First-principles data

orthorhombic Au<sub>3</sub>Ba<sub>2</sub>Si (Pmm2, orthorhombic), neutral Si vacancy defect, 24-atom cell, from the pure elements by MACE-MPA-0 (machine-learned potential) → defect formation enthalpy ΔH<sub>f</sub> 0.6 eV
rhombohedral WV<sub>3</sub>TiTa (R3m, rhombohedral) by DFT-HSE06 → computed VBM–CBM gap 0.0 eV
trigonal Zr<sub>3</sub>Se<sub>2</sub>Te<sub>4</sub> (P-3m1, trigonal), As-on-Se substitution, 1 in 8 by rVV10 → N(E) within ~0.4 eV of E<sub>F</sub> 0.290 states/eV per atom
hexagonal InAu<sub>2</sub>Ca (P6<sub>3</sub>/mmc, hexagonal), Sn-on-In substitution, 1 in 8 by DFT-PBEsol → N(E) within ~0.4 eV of E<sub>F</sub> 0.385 states/eV per atom
tetragonal NiK<sub>2</sub>Br<sub>5</sub> (I4mm, tetragonal), neutral Ni vacancy defect, 32-atom cell, from the pure elements by DFT-r2SCAN (remark: doubtful) → defect formation enthalpy ΔH<sub>f</sub> 2.4 eV
monoclinic Ag<sub>4</sub>Au<sub>3</sub>Mg<sub>2</sub> (C2/m, monoclinic) by DFT-PBEsol (remark: without LO-TO splitting) → highest-frequency Γ mode without LO–TO splitting 238 cm⁻¹
Fr2Se (Fm-3m), (110) surface, 14.9 Å film by DFT-PBEsol → surface formation energy 0.2 J/m^2
tetragonal SnPt<sub>2</sub> (I4/mmm, tetragonal) by MS-PBEl → N(E) within ~0.2 eV of E<sub>F</sub> 0.347 states/eV per atom, ⟨v<sub>F</sub>⟩ 10.54 10⁵ m/s
rhombohedral AcCsSSe (11-20) surface (R3m, rhombohedral), 4.5 Å film by DFT-HSE06 → ionization potential 5.1 eV
Zr5Si4 (P63/mcm), neutral Zr vacancy (7-fold site), 36-atom cell by DFT-r2SCAN → average outward breathing displacement of the defect's nearest neighbours -0.049 angstrom, maximum change in position of a host atom 0.356 angstrom
hexagonal Fe<sub>3</sub>Mn (0001) surface (P6<sub>3</sub>/mmc, hexagonal), 5.8 Å film by MEAM (force field) → surface formation energy 1.9 J/m^2
trigonal PdZrMg (P31m, trigonal), Nb-on-Zr substitution, 1 in 9 by DFT-HSE06 → N(E) within ~0.4 eV of E<sub>F</sub> 0.636 states/eV per atom
tetragonal RuMnCaGe<sub>2</sub> (100) surface (I-4m2, tetragonal), 4.0 Å film by DFT-PBEsol → N(E) within ~0.2 eV of E<sub>F</sub> 0.527 states/eV per atom, spin polarisation near the Fermi level 15.35 %, largest local magnetic moment (spin contribution) 3.489 μ_B
orthorhombic Cu<sub>2</sub>SiS<sub>2</sub>Se (Imm2, orthorhombic) by PET-MAD-S 1.6 (machine-learned potential) → incompressibility 76 GPa
monoclinic Zn<sub>6</sub>HgCd<sub>3</sub>S<sub>10</sub> (Pm, monoclinic) by DFT (LDA) (remark: doubtful: it includes the strain energy of another functional's geometry) → formation energy referenced to the R3m phases of Hg<sub>2</sub>Zn<sub>3</sub>S<sub>5</sub> and Cd<sub>2</sub>Zn<sub>3</sub>S<sub>5</sub> -1.397 meV/atom
orthorhombic NbVO<sub>4</sub> (Pbcn, orthorhombic), Ni-on-vanadium substitution, 1 in 8 by DFT-r2SCAN → unit-cell parameter a 4.564 angstrom, lattice parameter b 11.62 angstrom, unit-cell edge length c 4.843 angstrom, average of the 6 shortest interatomic distances from the doping site 2.027 angstrom, change in average atomic volume -0.129 %
ordered In$_{0.5}$Ga$_{0.25}$Al$_{0.25}$Te (100) (C2), film 17.6 angstroms in thickness by DFT-PBEsol → ionization potential 4.9 eV
rhombohedral Al<sub>2</sub>InB<sub>2</sub>As<sub>5</sub> (R3m, rhombohedral) by HISS → average electron effective mass 0.14 mₑ
cubic AlY<sub>3</sub>O (Pm-3m, cubic), neutral Al on the Y site, 40-atom cell by DFT-HSE06 → N(E) within ~0.4 eV of E<sub>F</sub> 0.492 states/eV per atom
tetragonal GaNiPdMn (100) surface (I-4m2, tetragonal), 9.5 Å film by DFT-PBEsol → surface formation energy 1.9 J/m^2
LaPtGa3 (I4mm), (100) surface, 6.5 Å film by DFT-r2SCAN → nearest-neighbor distance averaged over all atoms 2.650 angstrom, film thickness (nucleus to nucleus) 4.652 angstrom, separation of the closest pair of atoms 2.465 angstrom
monoclinic Ni<sub>2</sub>CoRu<sub>3</sub> (Cm, monoclinic) by DFT-PBEsol → separation of the closest pair of atoms 2.503 angstrom
orthorhombic Co<sub>6</sub>Fe<sub>5</sub>Si (Immm, orthorhombic), neutral Fe vacancy defect (site 2 of 3), 24-atom cell by DFT-PBEsol → N(E) within ~0.4 eV of E<sub>F</sub> 0.702 states/eV per atom, spin polarisation near the Fermi level -40.16 %, total spin magnetic moment of the cell 41.69 μ_B, largest local magnetic moment (spin contribution) 2.776 μ_B
α-germanium selenide (Pnma, orthorhombic), Re-on-Ge substitution, 1 in 16 by optB86b-vdW → total spin magnetic moment of the cell 1 μ_B, largest local magnetic moment (spin contribution) 0.839 μ_B
tetragonal NaCsSe (P4/nmm, tetragonal) by DFT-HSE06 → computed maximum gap around the Fermi energy 3.016 eV, computed energy separation between the highest filled and lowest empty states 3.016 eV
RbAuSeS2 (C2/c) by revTPSS → computed VBM–CBM gap 1.9 eV
rhombohedral CoV<sub>3</sub>Hf<sub>2</sub> (R-3m, rhombohedral), neutral Hf vacancy defect, 24-atom cell, from the pure elements by DFT-r2SCAN → defect formation enthalpy ΔH<sub>f</sub> 5.0 eV
blue gold (In<sub>2</sub>Au), Ag-on-In substitution, 1 in 16 by r2SCAN+SOC → N(E) within ~0.4 eV of E<sub>F</sub> 0.326 states/eV per atom
Zr4SnPN2 (P-6m2), (11-20) surface, 6.7 Å film by DFT-PBEsol → N(E) within ~0.2 eV of E<sub>F</sub> 0.560 states/eV per atom
tetragonal Pd<sub>4</sub>TiZrHf<sub>2</sub>Ge<sub>8</sub> (I4mm, tetragonal) by DFT-r2SCAN → mean atomic volume 17 Å³ per atom
Ti4AlSiC2 (P-6m2), (11-20) surface, 4.5 Å film by N12 → work function Φ 3.3 eV
Si (Ia-3), Ni substituting for Si, 1 in 64 by r2SCAN+rVV10 → ΔE<sub>sub</sub> 0.7 eV